formula, space group, case, theory, a-axis phonon thermal conductivity κ_ph [W/m·K], lattice thermal conductivity κ_l in the b direction [W/m·K], c-axis lattice thermal conductivity [W/m·K]
PaOI2, "R3m, #160", at a temperature of 300 K, r2SCAN+rVV10, 9.5, 9.5, 1.1